r2SCAN+D3(BJ)-ATM predicts that a (100) slab of zirconium tantalum carbide (ZrTa2C3) (space group P2_1/m, monoclinic) (11.1-Å-thick slab) has a N(E) within ~0.2 eV of E_F of 0.297 states/eV per atom.
PBE predicts that ordered Mg0.5Zn0.5F2 (space group Cmmm, orthorhombic) (remark: doubtful) has a m_h* (harmonic average over directions) of 2.846 m₀.
PBEsol predicts that a (010) slab of ordered HfSi0.5Sn0.5 (space group P2_1/m, monoclinic) (3.9-Å-thick slab) has an average nearest-neighbour interatomic distance of 2.714 Å, a slab thickness d between the centres of the outermost atoms of 2.716 Å and a shortest interatomic distance of 2.447 Å.
LDA gives a (10-10) slab of zinc oxide (ZnO) (5.7-Å-thick slab) (remark: doubtful: it includes the strain energy of another functional's geometry) a surface energy per unit area of 1.0 J/m².
rev-vdW-DF2 gives a (100) slab of Li-Ag-Cd compound Li2AgCd (space group F-43m, cubic) (4.6-Å-thick slab) an E_vac − E_F of 3.6 eV.
PBE gives the (010) surface of Ta2O5 (space group Pmmn) (6.6 Å film) an average nearest-neighbour interatomic distance of 1.937 Å, a slab thickness d between the centres of the outermost atoms of 4.569 Å and a shortest interatomic distance of 1.891 Å.
rev-vdW-DF2 gives a (110) slab of L10 PtNi (space group P4/mmm, tetragonal) (17.1-Å-thick slab) an E_vac − E_F of 5.6 eV.
PBE predicts that Li2Sb2SeS3 (space group Pm) has a cell volume per atom of 23 Å3/atom.
PBE gives Cd substituting for In in Cs6InAs3 (space group P21/m) (1 in 4) a total spin moment per cell of 1 μB and a maximum local spin moment of 0.156 μB.
PBE gives a (010) slab of orthorhombic PtSi (5.5-Å-thick slab) an average nearest-neighbour interatomic distance of 2.396 Å, a slab thickness d between the centres of the outermost atoms of 3.487 Å and a shortest interatomic distance of 2.383 Å.
PBEsol predicts that a (11-20) slab of Co-Pd compound CoPd (space group R-3m, rhombohedral) (9.2-Å-thick slab) has an E_vac − E_F of 4.5 eV.
WC predicts that copper indium aluminum oxide (Cu2InAlO4) (space group P-6m2, hexagonal) has a calculated largest energy gap near the Fermi level of 0.509 eV and a calculated E_LUMO − E_HOMO of 0.509 eV.
AM05 predicts that a (11-20) slab of indium gallium antimonide (In2GaSb3) (space group P3m1, trigonal) (4.5-Å-thick slab) has a calculated minimum vertical band gap of 1.448 eV.
MS2 gives Cl substituting for Te (6-fold site) in a sheet of GeIn2Te4 (25% Cl) a N(E) within ~0.4 eV of E_F of 0.388 states/eV per atom.
LDA gives the C_{N} defect (next to 1 Ga and 3 In) in ordered In0.5Ga0.5N (space group P3m1, trigonal) (ε_biaxial = +0.75%, strain plane (0001) in the ordered-cell basis, doping level 1/18) (remark: doubtful: the moment doesn't fit the electron count, so bands are partly filled on this k-mesh) a total spin moment per cell of 0.778 μB and a maximum local spin moment of 0.188 μB.
PBEsol predicts that lanthanum iridium boride (LaIr3B2) (space group P6/mmm, hexagonal) has a N(E) within ~0.4 eV of E_F of 0.386 states/eV per atom.